Relaxed structures from a DFT study of the reaction Al(C2H5)3* → Al(C2H5)2* + C2H5* on Al-terminated RuAl(100) precovered with 1.9 PF3 per nm²

They can include metastable forms and reference structures, such as a clean host or a free molecule. Learned potentials proposed many of the starting structures, and made any amorphous part.

A slab (Al48F6P2Ru36), relaxed in rev-vdW-DF2 with the first 48 atoms held:
92
Lattice="10.7907 0 0 -4.1503 9.9606 0 0 0 27.5" pbc="T T F"
Al 0 0 6
Al 4.15 0.83 6
Al 8.3 1.66 6
Al 1.66 2.49 6
Al 5.81 3.32 6
Al -0.83 4.15 6
Al 3.32 4.98 6
Al 7.471 5.81 6
Al 0.83 6.64 6
Al 4.98 7.471 6
Al -1.66 8.3 6
Al 2.49 9.131 6
Ru 2.075 0.415 7.496
Ru 6.225 1.245 7.496
Ru -0.415 2.075 7.496
Ru 3.735 2.905 7.496
Ru 7.886 3.735 7.496
Ru 1.245 4.565 7.496
Ru 5.395 5.395 7.496
Ru -1.245 6.225 7.496
Ru 2.905 7.056 7.496
Ru 7.055 7.886 7.496
Ru 0.415 8.716 7.496
Ru 4.565 9.546 7.496
Al 0 0 8.993
Al 4.15 0.83 8.993
Al 8.3 1.66 8.993
Al 1.66 2.49 8.993
Al 5.81 3.32 8.993
Al -0.83 4.15 8.993
Al 3.32 4.98 8.993
Al 7.471 5.81 8.993
Al 0.83 6.64 8.993
Al 4.98 7.471 8.993
Al -1.66 8.3 8.993
Al 2.49 9.131 8.993
Ru 2.075 0.415 10.489
Ru 6.225 1.245 10.489
Ru -0.415 2.075 10.489
Ru 3.735 2.905 10.489
Ru 7.886 3.735 10.489
Ru 1.245 4.565 10.489
Ru 5.395 5.395 10.489
Ru -1.245 6.225 10.489
Ru 2.905 7.056 10.489
Ru 7.055 7.886 10.489
Ru 0.415 8.716 10.489
Ru 4.565 9.546 10.489
Al 4.158 0.814 11.981
Al 8.286 1.656 11.964
Al 1.652 2.505 11.974
Al 5.82 3.332 11.985
Al -0.813 4.149 11.974
Al 3.335 5.01 12.006
Al 7.452 5.811 11.981
Al 0.851 6.666 12.006
Al 4.952 7.45 12.001
Al -1.653 8.315 11.985
Al 2.482 9.097 12.001
Al 6.642 9.946 11.964
Ru 2.092 0.438 13.502
Ru 6.205 1.247 13.52
Ru -0.424 2.062 13.481
Ru 3.741 2.912 13.453
Ru 7.9 3.76 13.501
Ru 1.26 4.587 13.541
Ru -1.242 6.234 13.452
Ru 7.065 7.868 13.52
Ru 4.551 9.525 13.52
Ru 5.417 5.385 13.584
Ru 0.396 8.732 13.584
Ru 2.866 6.997 13.67
Al 0.011 0.002 14.755
Al 8.298 1.67 14.755
Al 1.595 2.48 14.846
Al -0.814 4.087 14.844
Al 5.001 7.453 14.822
Al 2.465 9.143 14.823
Al 4.123 0.938 14.938
Al 5.907 3.328 14.903
Al 7.581 5.826 14.937
Al -1.69 8.394 14.904
Al 3.352 4.846 14.98
Al 0.693 6.618 14.981
F 1.74 2.473 16.651
F 5.819 3.268 16.676
F -0.87 4.219 16.651
F -1.705 8.29 16.678
P 3.704 2.856 16.771
P -1.274 6.176 16.77
F 3.671 2.82 18.389
F -1.288 6.13 18.388
